With PBEsol, we obtain for Ti3ScP2 (space group #107) an electronic DOS in a window of about ±0.4 eV centered on the Fermi energy of 0.743 states/eV per atom.

With OFR2, we obtain for AuCuNi4 (space group #164) (2/2 superlattice) an electronic DOS in a window of about ±0.4 eV centered on the Fermi energy of 1.166 states/eV per atom, a spin polarization around the Fermi energy of -62.28 % and a max. atomic spin moment ms of 0.617 μ_B.

With HSE06, we obtain for NbSiC2 (space group Pmc21) an electronic DOS in a window of about ±0.4 eV centered on the Fermi energy of 0.293 states/eV per atom.

Calculations on CrHfZrSe (space group #51) (2/2 superlattice) with BEEF-vdW yield an electronic DOS in a window of about ±0.4 eV centered on the Fermi energy of 0.789 states/eV per atom, a spin polarization around the Fermi energy of 10.16 % and a max. atomic spin moment ms of 2.971 μ_B.

With r2SCAN-L, we obtain for In2PdCuAu6 (space group #156) (2/2 superlattice) an electronic DOS in a window of about ±0.4 eV centered on the Fermi energy of 0.354 states/eV per atom.

With LDA, we obtain for Mg2Ca6CN (space group #123) (1/1 superlattice) an electronic DOS in a window of about ±0.4 eV centered on the Fermi energy of 0.850 states/eV per atom.

Calculations on HfNbSeSTe2 (space group P3m1) (1 + 1 superlattice) with rMGGAC yield an electronic DOS in a window of about ±0.4 eV centered on the Fermi energy of 0.464 states/eV per atom.

Calculations on CdTi2 (space group #139) with PBEsol yield an electronic DOS in a window of about ±0.4 eV centered on the Fermi energy of 0.776 states/eV per atom.

Calculations on V2Ru3Ge2 (space group R3m) with vdW-DF2 yield an electronic DOS in a window of about ±0.4 eV centered on the Fermi energy of 0.331 states/eV per atom.

With HSE06, we obtain for Ga3InN2As2 (space group #115) an electronic DOS in a window of about ±0.4 eV centered on the Fermi energy of 0.058 states/eV per atom.

Calculations on Cr2Co (space group Fd-3m) with LDA+SOC yield an electronic DOS in a window of about ±0.4 eV centered on the Fermi energy of 1.129 states/eV per atom.

Calculations on Cu (space group P6/mmm) with r2SCAN yield an electronic DOS in a window of about ±0.4 eV centered on the Fermi energy of 0.290 states/eV per atom.

With HSE06, we obtain for Pd4Ni3Mo (space group #115) an electronic DOS in a window of about ±0.4 eV centered on the Fermi energy of 0.583 states/eV per atom.

Calculations on ZrPt2Ga (space group P63/mmc) with LDA yield an electronic DOS in a window of about ±0.4 eV centered on the Fermi energy of 0.429 states/eV per atom.

With revTPSS, we obtain for ZnMgSr2N (space group #123) an electronic DOS in a window of about ±0.4 eV centered on the Fermi energy of 0.681 states/eV per atom.

Calculations on AgFeCo8 (space group #13) (2/2 superlattice) with r2SCAN yield an electronic DOS in a window of about ±0.4 eV centered on the Fermi energy of 0.731 states/eV per atom, a spin polarization around the Fermi energy of -63.64 % and a max. atomic spin moment ms of 2.976 μ_B.

Calculations on W2VSi3C6 (space group #156) with OFR2 yield an electronic DOS in a window of about ±0.4 eV centered on the Fermi energy of 0.404 states/eV per atom.

Calculations on CrB-type YGe (space group #63) with optB88-vdW yield an electronic DOS in a window of about ±0.4 eV centered on the Fermi energy of 0.536 states/eV per atom.

With LDA, we obtain for MoReS2SeTe (space group #156) (1/1 superlattice) an electronic DOS in a window of about ±0.4 eV centered on the Fermi energy of 0.355 states/eV per atom.

With SCAN+rVV10, we obtain for CuSrSi2 (space group #63) an electronic DOS in a window of about ±0.4 eV centered on the Fermi energy of 0.318 states/eV per atom.

Calculations on FeRuN4 (space group P2/m) (1 + 1 superlattice) with WC yield an electronic DOS in a window of about ±0.4 eV centered on the Fermi energy of 0.686 states/eV per atom.

Calculations on WNbC2 (space group #25) (1/1 superlattice) with WC yield an electronic DOS in a window of about ±0.4 eV centered on the Fermi energy of 0.582 states/eV per atom.

Calculations on GaAlPt2Mg2 (space group #187) (1/1 superlattice) with BEEF-vdW yield an electronic DOS in a window of about ±0.4 eV centered on the Fermi energy of 0.312 states/eV per atom.

Calculations on NiCoW8 (space group #85) (2/2 superlattice) with PBEsol yield an electronic DOS in a window of about ±0.4 eV centered on the Fermi energy of 0.941 states/eV per atom, a spin polarization around the Fermi energy of -6.01 % and a max. atomic spin moment ms of 1.225 μ_B.

With AM05, we obtain for CuNiSrSi (space group #186) an electronic DOS in a window of about ±0.4 eV centered on the Fermi energy of 0.468 states/eV per atom.

Calculations on Ni3C (space group R-3c) with PBEsol (remark: doubtful: the average over energy may be far from the value at the Fermi level itself, and can even change the other way) yield an electronic DOS in a window of about ±0.4 eV centered on the Fermi energy of 0.616 states/eV per atom.

With TM, we obtain for AgRuRh2Co2 (space group Pmm2) (1 + 1 superlattice) an electronic DOS in a window of about ±0.4 eV centered on the Fermi energy of 1.228 states/eV per atom, a spin polarization around the Fermi energy of -25.69 % and a max. atomic spin moment ms of 1.911 μ_B.

With PBEsol, we obtain for Mg2AuAgY4 (space group #123) (1/1 superlattice) an electronic DOS in a window of about ±0.4 eV centered on the Fermi energy of 1.020 states/eV per atom.

With PBEsol, we obtain for TiHfO (space group #10) (1/1 superlattice) an electronic DOS in a window of about ±0.4 eV centered on the Fermi energy of 0.389 states/eV per atom.

With LDA, we obtain for Sc2IrCo (space group Fm-3m) an electronic DOS in a window of about ±0.4 eV centered on the Fermi energy of 0.448 states/eV per atom, a spin polarization around the Fermi energy of 3.76 % and a max. atomic spin moment ms of 0.148 μ_B.

Calculations on InCuYTbC (space group #47) (3/3 superlattice) with HSE12s yield an electronic DOS in a window of about ±0.4 eV centered on the Fermi energy of 0.521 states/eV per atom, a spin polarization around the Fermi energy of 0.11 % and a max. atomic spin moment ms of 6.043 μ_B.

With r2SCAN+rVV10+SOC, we obtain for Cd6Zr (space group #225) an electronic DOS in a window of about ±0.4 eV centered on the Fermi energy of 0.755 states/eV per atom.